DFT results

rock salt magnesia, sulfur dopant on an oxygen site (S_O), charge +1, spin 1/2, about D2h symmetry, nucleus: Mg with 5 O at 1.94 to 2.14 Å and 1 S at 2.32 Å, 2.32 Å from the atom with the most spin, mean of 4 alike | PBEsol on HSE06 geometries (remark: the isotropic part lacks core polarization) | ²⁵Mg Fermi contact term a_iso: 0.89 MHz | axial component b of the ²⁵Mg hyperfine tensor (A∥ = A_iso + 2b): -0.41 MHz